Computed values

According to G0W0@ωB97X-D3(BJ)//ωB97X-D3(BJ), gaseous GaMe2(acac) (name: (acetylacetonato)dimethylgallium) (remark: not checked against measurements) has an IE of occupied level 14, numbered from the top with degenerate levels merged of 15.2 eV, an IE of occupied level 15, numbered from the top with degenerate levels merged of 15.5 eV, an IE of occupied level 16, numbered from the top with degenerate levels merged of 16.5 eV, an IE of occupied level 17, numbered from the top with degenerate levels merged of 16.7 eV, an IE of occupied level 18, numbered from the top with degenerate levels merged of 18.3 eV and an IE of occupied level 19, numbered from the top with degenerate levels merged of 19.5 eV. According to HSE06 on r²SCAN geometries, an O atom (neighbours Zn at 2.07 Å (which has 3 O), Zn at 2.07 Å (4 O), Zn at 2.11 Å (5 O), Zn at 2.13 Å (5 O), Zn at 2.32 Å (5 O); 2.67 Å from the defect) at an O vacancy (charge 0; the missing O was bonded to 4 Zn; nearest metals Zn at 1.4 Å, Zn at 1.6 Å, Zn at 1.7 Å, Zn at 2.3 Å and Zn at 3.1 Å) in amorphous In-Zn oxide (In:Zn = 1:2) (remark: such values missed their lab check; a learned potential made the glass) has a ¹⁷O QCC (C_Q) of -2.31 MHz and a ηQ of 0.77. According to r²SCAN+rVV10, a loss peak (mostly the C-C stretch of CH3 bonded to C) in the infrared difference spectrum (after less before, reacting groups only, field normal to the surface, 20 cm-1 line width) of the step O-SiH2(NHtBu)* + H2O → O-SiH2(OH)* + tBuNH2 (earlier: SiH2(NHtBu)2 binds at O-H and loses NHtBu as tBuNH2) on amorphous InGaZnO4 with 6.9 OH per nm² (1.2 nm² cell) (remark: such values missed their lab check in r2SCAN+rVV10; one small patch, and a learned potential made the glass; the product may have lower forms) has a harmonic wavenumber of 1240 cm-1. According to r²SCAN+rVV10, a surface Si atom (bonded to O and 3 N, and to O of the adsorbate; 1.9 Å below the adsorbate-free surface's top heavy atom) beside intact adsorbed acetone on a-Si2N2O with 1.7 NH2/nm², 3.4 OH/nm² and 3.4 NH/nm² (coverage 0.85 per nm²) (remark: one small patch, and a learned potential made the glass; the surface is metastable, as it has a lower form) has a r(Si-O) of 1.66 Å, a shortest Si-N bond distance of 1.81 Å, a distance from Si to its farthest bonded N neighbor of 2.09 Å and a Si(surface)-O(adsorbate) bond distance of 1.70 Å. At the r²SCAN on HSE06 geometries level, Ca substituting for Al complexed with N substituting for O (Ca_Al–N_O) in alpha-Al2O3 (charge -1, spin 1/2, about C1 symmetry, nucleus: Al with 5 O at 1.88 to 1.97 Å and 1 N at 1.96 Å, 1.96 Å from the atom with the most spin) (remark: the isotropic part lacks core polarization) shows a ²⁷Al Fermi contact coupling A_iso of -22.4 MHz and a ²⁷Al anisotropic hyperfine constant b (A∥ = a + 2b) of 0.91 MHz. At the PBEsol ΔSCF on r²SCAN+rVV10 geometries level, a C atom (in C9H24HfN3; bonded to 3 H and N; one of 3 alike) of the adsorbed product of the step Hf(NEtMe)4 → Hf(NEtMe)3* + NEtMe* on bare Si(100) slab with p(2×2) dimer buckling (coverage 0.85 per nm²) (remark: not checked against measurements; the product may have lower forms) shows a C 1s CLS referenced to C bonded to 3 H and N in free Hf(NMeEt)4, average of 4 like atoms of 0.08 eV. At the HSE06 on r²SCAN geometries level, an O atom (bonded to 1 In and 2 Ga at 1.82 to 2.14 Å) in amorphous oxide with a metal composition of In:Ga:Zn = 2:3:1 (defect-free, quenched sample 7) (remark: such values missed their lab check; a learned potential made the glass) shows a ¹⁷O QCC (C_Q) of 4.35 MHz. At the rev-vdW-DF2//r²SCAN+rVV10 level, the reaction In* + 3 F* + 3 NH3(g) → In vacancy + In(NH2)3(g) + 3 HF(g) at a top In atom (originally bonded to 3 O and 3 F) on fluorinated bixbyite In2O3(111), with 3.4 F per nm² (1.78 nm² cell) (remark: r2SCAN+rVV10 missed its lab check on which materials etch) shows an overall reaction energy per atom removed of 7.02 eV. According to PBEsol on HSE06 geometries, interstitial H (charge +1; 2.4 Å into the amorphous ZrO2 from the interface; nearest its centre are H at 0.0 Å, O at 1.0 Å and O at 1.7 Å) in a stack of amorphous ZrO2 on amorphous Al2O3 (remark: atoms' shifts narrowly missed their lab check; one small model of the interface) has a defect-induced Zr 3d BE shift in the initial-state approximation (one atom, 2.7 Å from the defect center) of 0.22 eV, an initial-state ΔBE(Zr 3d) due to the defect (avg. of 2 atoms, 2.8 Å from defect center) of 0.15 eV, a defect-induced O 1s BE shift in the initial-state approximation (one atom, 3.1 Å from the defect center) of 0.21 eV, a defect-induced ΔEB(O 1s) (initial state, averaged over 2 atoms 3.3 Å from the defect center, lower of 2 distinct values there) of 0.27 eV, a defect-induced O 1s BE shift without final-state effects (one atom 3.3 Å from the defect center, higher signed value of the 2 site types there) of 0.32 eV and an initial-state ΔBE(O 1s) due to the defect (avg. of 2 atoms, 3.4 Å from defect center) of 0.12 eV. According to LAK on r²SCAN geometries, a Zn atom (bonded to 3 O; to 4 O without the defect; 3.47 Å from the defect) at an O vacancy with one H 2.6 Å away (charge -1; as H on metal; the missing O was bonded to 3 In; the metals nearest to the vacant site are In at 1.9 Å, In at 2.2 Å, In at 2.3 Å, In at 2.9 Å and Zn at 3.2 Å) in amorphous oxide with a metal composition of In:Ga:Zn = 10:1:1 (remark: such values missed their lab check; a learned potential made the glass; it may ionize in a larger cell; metals trap two of the electrons, and in HSE06 such forms are almost never as stable as charge +1) has a ⁶⁷Zn quadrupole coupling C_Q (eQV_zz/h) of 51.1 MHz. According to LAK on r²SCAN geometries, an O atom (bonded to 3 In and 1 Zn; 3.32 Å from the defect) at an O vacancy (charge +2; the missing O was bonded to 2 In and 1 Zn; nearest metals In at 2.4 Å, Zn at 2.6 Å, In at 2.8 Å, In at 3.0 Å and In at 3.1 Å) in amorphous In-Zn oxide (In:Zn = 2:1) (remark: such values missed their lab check; a learned potential made the glass; the sign means little, as η is near 1) has a ¹⁷O QCC (C_Q) of -2.23 MHz. At the LAK on r²SCAN geometries level, an O atom (bonded to 1 In and 3 Zn; 3.78 Å from the defect) at interstitial H (charge -1; as a hydroxyl; nearest metals Zn at 2.5 Å, Zn at 2.5 Å, Zn at 2.5 Å, Zn at 2.8 Å and Ga at 3.2 Å) in amorphous oxide with a metal composition of In:Ga:Zn = 1:1:4 (remark: such values missed their lab check; a learned potential made the glass; it may ionize in a larger cell; metals trap two of the electrons, and in HSE06 such forms are almost never as stable as charge +1) shows a ¹⁷O QCC (C_Q) of 1.58 MHz. According to HSE06, interstitial H near the SiO2/GaN(1-100) interface (1.3 Å into the GaN from interface 2, bonded to 1 N at charge +1, bonded to 3 Ga at charge -1, Fermi level at the VBM of GaN, against H2 molecules) (remark: one site in one model; the H stays a proton, with its electrons on the stack's own atoms; not checked against measurements) has an E^f (q = 0) of 2.02 eV. According to ωB97M-V/SMD//B3LYP-D4, the fourth intermediate in the aqueous cleavage of the Ge-O bond of GeF3-OSi(OH)3 (a cluster model of a silicate of Ge) by H3PO4 (3 further explicit waters, etchant at 1 mol/L, associative path; at this point: adduct) has a Ge(central)–O(leaving) Wiberg index of 0.42, an IAO partial charge of the central Ge of 1.84 e and a leaving O atom charge (IAO) of -0.84 e. According to r²SCAN on HSE06 geometries, C substituting for O complexed with W substituting for Hf (C_O–W_Hf) in m-HfO2 (charge +1, spin 1/2, on the O site with 4 Hf at a mean 2.20 Å, about C1 symmetry, nucleus: O with 3 Hf at 2.15 to 2.29 Å and 1 W at 2.25 Å, 2.56 Å from the atom with the most spin) (remark: this charge is never the stable one; in a test radical the isotropic part was over 25% off the all-electron value) has an isotropic hyperfine interaction with the oxygen-17 nucleus of -19.0 MHz and an electron–nuclear dipolar coupling constant T for ¹⁷O (A∥ = A_iso + 2T) of -5.72 MHz. At the HSE06 level, magnesium substituting for hafnium near the interface of amorphous HfO2 on amorphous InGaZn4O7 (0.7 Å into the amorphous HfO2 from interface 1, at a site bonded to 5 O) (remark: one site in one model; involves a charge at which the stack's own anions bond to each other; not converged with the cell's size; this method missed its lab check; includes rebonding) shows a ΔQ = (Σ mi ΔR_i²)^½ between charge states +2 and 0 of 17.8 amu^½ Å. At the transition-state theory on PBE0-D3(BJ) level, the gas-phase reaction Rh(OAc)3 + H2 → RhH(OAc)2 + AcOH (remark: not checked against measurements; oxidative addition wasn't searched) shows a log10 of the pseudo-first-order rate coefficient (s⁻¹) at 200 °C under 100 Pa of the co-reactant of -2.3, a log10 of the pseudo-first-order rate coefficient (s⁻¹) at 300 °C under 100 Pa of the co-reactant of -0.9 and a log10 of the pseudo-first-order rate coefficient (s⁻¹) at 400 °C under 100 Pa of the co-reactant of 0.1. According to r²SCAN+rVV10//rev-vdW-DF2, the reaction AlH2(acac)* → AlH(acac)* + H* on Al/Cu-terminated θ-CuAl2(101) (acac: acetylacetonate) (remark: this method puts whole depositions too far uphill) has a surface reaction energy ΔE, each adsorbate in its own cell of -0.35 eV. According to r²SCAN+rVV10, the etch step XeF2(g) → 2 F (each on 1 Zr) + Xe (near the surface, with no covalent bond to it) (XeF2 breaking its Xe-F bond) on clean (100) surface of ZrN (1.36 nm² cell) (remark: not checked against measurements; its electronic state is in doubt) has an E(product) − E(separated reactants) of -9.50 eV. According to PBE0-D3(BJ)/SMD//B3LYP-D4, the cleavage of the Si–Cl bond in the Si(SiH3)3–Cl cluster model of halogen-etched silicon by HF2⁻ in aqueous solution (4 further explicit waters, etchant at 1 mol/L, associative path) (remark: this method missed its lab check; rough, as its top isn't a saddle) has a free energy of activation ΔG_act (25 °C, max. rise from reactants or any prior minimum) of 29.9 kJ mol⁻¹ and a common logarithm of the transition-state theory (TST) rate per bond per second in 1 molar etchant at 25 °C of 7.6. At the r²SCAN+rVV10 level, the reaction H2O → OH* + H* (dissociative adsorption) on bare rutile TiO2(110) (1.15 nm² cell) (remark: sensitive to the slab's thickness) shows a transition-state interatomic distance of the H–O bond made in the reaction of 1.21 Å, a transition-state interatomic distance of the O–Ti bond made in the reaction of 2.01 Å, a TS bond length of the H–O bond that is cleaved of 1.23 Å and a lower bound on the imaginary frequency of the transition state of 815 cm-1. According to DD-PBE0 on HSE06 geometries, Al substituting for Hf complexed with W substituting for Hf (Al_Hf–W_Hf) in HfZrO4 (space group Pc) (polar orthorhombic phase, Hf and Zr in alternate (001) planes, charge -1, spin 1, about C1 symmetry, nucleus: Zr with 7 O at 2.09 to 2.29 Å, 3.38 Å from the atom with the most spin) (remark: hardly checked against measurements for such a metal; the isotropic part lacks core polarization) has a ⁹¹Zr dipolar hyperfine term T (A∥ = a_iso + 2T) of -0.55 MHz. According to rev-vdW-DF2 with HSE06 band edges, Ca substituting for Al (Ca_Al) in GaAl3P4 (space group P-43m) (an ordered alloy, with the pure elements as reservoirs) (remark: not converged with the cell's size; not checked against measurements) has a formation energy with the Fermi level at midgap of 1.20 eV and a stable charge state q at midgap EF of -1 e. According to r²SCAN+rVV10, a loss peak (mostly the C-H stretch of CH3 bonded to N; the lower in wavenumber of 2 such) in the infrared difference spectrum (after less before, reacting groups only, field normal to the surface, 20 cm-1 line width) of the step SiMe3* → SiMe2* + Me* (earlier: SiMe3(NMe2) dissociates at its bond to NMe2) on adsorbate-free Ir(111) (1.0 nm² cell) (remark: not checked against measurements; the product may have lower forms) has a magnitude of the negative IR difference peak per cell, as the intensity of one line of equal height of 1.1 km/mol.